Calculated properties

YAP (AlO3Y) (300 K) was studied in r2SCAN, where its frequency at 50% cumulative lattice thermal conductivity equals 84 1/cm and its frequency at 90% cumulative lattice thermal conductivity equals 333 1/cm.

Within r²SCAN + SOC, p-type transport in CdP4 (space group P21/c, No. 14) (remark: The undoped crystal's own electrons and holes change the coefficient by 10 μV/K or more up to 10¹⁹ per cm³ at 900 K, and the second set's often at heavier doping and lower temperature too. Those values hang on the gap, and on giving electrons and holes the same relaxation time. r2SCAN usually makes a gap too narrow. HSE06 gives these bands a gap of 1.03 eV) is found to have a thermopower at 900 K for a doping level of 1e+18 cm⁻³ of 261 uV/K, a thermopower at 900 K for a doping level of 1e+19 cm⁻³ of 390 uV/K, a thermopower at 900 K for a doping level of 1e+20 cm⁻³ of 239 uV/K and a thermopower at 900 K for a doping level of 1e+21 cm⁻³ of 97 uV/K.